DFT results

an MFM capacitor at V = 0 (film: Pca21 Hf0.5Zr0.5O2 (001), both electrodes: Mo (110)) (8 cation planes thick, ordered alloy, bcc Mo strained to fit the film, abrupt single-domain model, polarization counted from cubic fluorite, with 1/2 O removed for each outermost cation at its top interface, at the top electrode) was studied in PBEsol with a finer k-mesh on r²SCAN+rVV10 geometries (remark: the same calculation in r2SCAN+rVV10 missed its lab check; includes any change in the interface's bonding), where its n-type SBH difference between polarization states (away from minus toward the electrode) equals 0.45 eV. Within TASK on r²SCAN+rVV10 geometries, FE BaTiO3 (tetragonal, P4mm, (001) orientation) between the Ru-terminated faces of two RuAl(001) electrodes shorted together (16 cation planes thick, ending in TiO2 below and BaO above, CsCl-type RuAl strained to fit the film, abrupt single-domain model, at the top electrode) (remark: the same calculation in r2SCAN+rVV10 missed its lab check; the electrode is strained by up to 5.9%; carriers spilled into the film in r2SCAN+rVV10, so barriers and fields reflect a pinned band edge, not the interface; includes any change in the interface's bonding) is found to have an n-type SBH difference between polarization states (away from minus toward the electrode) of 0.04 eV. Within RPBE on r²SCAN+rVV10 geometries, an MFM capacitor at V = 0 (film: Pca21 Hf0.5Zr0.5O2 (001), both electrodes: W (110)) (8 cation layers thick, ordered alloy under +1% biaxial strain, bcc W strained to match the film, abrupt interfaces, single domain, polarization relative to cubic fluorite) (remark: the same calculation in r2SCAN+rVV10 missed its lab check; includes any change in the interface's bonding) is found to have an n-type SBH difference between polarization states (away from minus toward the electrode) of -0.28 eV. a short-circuited Pt(111)/wurtzite Al0.67Sc0.33N(0001)/Pt(111) capacitor (8 cation planes thick, ordered alloy with zigzag chains of the rarer cation, fcc Pt strained to fit the film, abrupt single-domain model, with 1/3 H added for each outermost cation at its top interface, at the top electrode) was studied in r²SCAN+rVV10 (remark: this method missed its lab check; includes any change in the interface's bonding), where its n-type SBH difference between polarization states (away from minus toward the electrode) equals -0.15 eV, its n-type SBH difference between polarization states (away from minus toward the electrode, scaled to large film thickness) equals -0.14 eV and its effective screening length of the electrodes equals -0.006 Å.